Q: What does r²SCAN give for ordered AgCd₀.₅Zn₁.₅GaS₄ (P1, no. 1)?
A: The effective electron mass at 2° to the a direction is 0.18 m0, the electron effective mass at 10° from the b axis is 0.21 m0 and the electron effective mass me* at 9° from the (001) normal is 0.21 m0.